Simulation summary

CoPd2In2 [P3m1] by optPBE-vdW => formation energy -0.10 eV/atom
Li<sub>2</sub>BaSrSb<sub>2</sub> [P-3m1, No. 164] by r²SCAN => formation energy -1.15 eV/atom
TiZrTa2Si2 [I4mm] by r²SCAN => formation energy -0.65 eV/atom
CaLa2SiO6 [R-3] by r²SCAN => formation energy -3.41 eV/atom
Al4SbAs3 [P-43m] by revTPSS => formation energy -0.33 eV/atom
Sc<sub>4</sub>Ag<sub>4</sub>AlGa<sub>3</sub> [Imm2, No. 44] by r2SCAN+rVV10 => formation energy -0.47 eV/atom
Cd2Zn5S4Se3 [R3m] by SOGGA (remark: doubtful: it includes the strain energy of another functional's geometry) => formation energy -0.62 eV/atom
LiCa<sub>2</sub>PO [P4/mmm, No. 123] by PBEsol+D3 => formation energy -2.00 eV/atom